* Hf5 S8 Se2 (C2/m): rVV10 (remark: without LO-TO splitting) highest-frequency Γ mode without LO–TO splitting 316 cm-1
* Co2 La2 Mg3 (C2/m): MACE-MPA-0 (machine-learned potential) (remark: without LO-TO splitting) highest-frequency Γ mode without LO–TO splitting 239 cm-1
* Cr3Co (Cmcm): PBEsol (remark: doubtful; without LO-TO splitting) highest-frequency Γ mode without LO–TO splitting 331 cm-1
* PbMnBr4 (P2/m): rVV10 (remark: without LO-TO splitting) highest-frequency Γ mode without LO–TO splitting 168 cm-1
* Au2SnBi2 (P21/m): MACE-MPA-0 (machine-learned potential) (remark: without LO-TO splitting) highest-frequency Γ mode without LO–TO splitting 131 cm-1
* Ga1 Rh3 (Pm3̄m): PBEsol (remark: without LO-TO splitting) highest-frequency Γ mode without LO–TO splitting 231 cm-1
* In1 Ni1 O3 (Pnma): PBEsol (remark: doubtful; without LO-TO splitting) highest-frequency Γ mode without LO–TO splitting 597 cm-1
* Mn1 Pd8 V2 (C2/m): SevenNet-l3i5 (machine-learned potential) (remark: without LO-TO splitting) highest-frequency Γ mode without LO–TO splitting 211 cm-1
* Al1 Ti8 (I4/mmm): PBEsol (remark: without LO-TO splitting) highest-frequency Γ mode without LO–TO splitting 302 cm-1
* Rh3PtAl4 (P4/mmm): PET-MAD-S 1.6 (machine-learned potential) (remark: doubtful: it relaxed to a cell whose proportions differ from the given one's by over 8%; without LO-TO splitting) highest-frequency Γ mode without LO–TO splitting 404 cm-1
* Cs2 F4 O2 Os1 (C2/m): SevenNet-0 (machine-learned potential) (remark: without LO-TO splitting) highest-frequency Γ mode without LO–TO splitting 889 cm-1
* Mo1 N4 Ta1 W2 (P6̄m2): PBEsol (remark: without LO-TO splitting) highest-frequency Γ mode without LO–TO splitting 621 cm-1
* ZrPdAg (P63/mmc): EAM (force field) (remark: without LO-TO splitting) highest-frequency Γ mode without LO–TO splitting 201 cm-1
* Fe3 Ir1 (R3̄m): PBEsol (remark: without LO-TO splitting) highest-frequency Γ mode without LO–TO splitting 303 cm-1
* LaPtInGa2 (P4/nmm): PBEsol (remark: without LO-TO splitting) highest-frequency Γ mode without LO–TO splitting 236 cm-1
* Bi1 In1 Sn1 (F4̄3m): PET-OMat-S (machine-learned potential) (remark: without LO-TO splitting) highest-frequency Γ mode without LO–TO splitting 95 cm-1
* Co1 H6 Li1 Na2 (P3̄m1): MACE-MPA-0 (machine-learned potential) (remark: without LO-TO splitting) highest-frequency Γ mode without LO–TO splitting 1782 cm-1
* Al4 La1 Nb2 (I4/mmm): PET-MAD-S 1.6 (machine-learned potential) (remark: without LO-TO splitting) highest-frequency Γ mode without LO–TO splitting 322 cm-1
* Ti2Ta5 (I4/mmm): PBEsol (remark: without LO-TO splitting) highest-frequency Γ mode without LO–TO splitting 221 cm-1
* S5 Sc5 Se1 (C2/m): PET-OMAD-S (machine-learned potential) (remark: without LO-TO splitting) highest-frequency Γ mode without LO–TO splitting 331 cm-1
* Ba1 Ga2 Si2 Sr2 (Immm): PET-OMat-S (machine-learned potential) (remark: without LO-TO splitting) highest-frequency Γ mode without LO–TO splitting 265 cm-1
* Fe1 Pt1 Sc2 (P4/mmm): PET-OMat-S (machine-learned potential) (remark: without LO-TO splitting) highest-frequency Γ mode without LO–TO splitting 319 cm-1
* RbMnVBr6 (P312): PET-OMat-S (machine-learned potential) (remark: without LO-TO splitting) highest-frequency Γ mode without LO–TO splitting 245 cm-1
* Ru2 V5 (C2/m): PBEsol (remark: without LO-TO splitting) highest-frequency Γ mode without LO–TO splitting 342 cm-1